DFT results

Q: What does r²SCAN+SOC give for Sb substituting for Sn in Cu7Sn (space group Fm-3m) (1 in 4)?
A: The electronic density of states near the Fermi level (within about 0.4 eV) is 0.292 states/eV per atom.

Q: What does r²SCAN+D4 give for a (11-20)-oriented surface of HNaS (space group No. 160) (6.6 Å film)?
A: The calculated minimum direct band gap is 3.768 eV.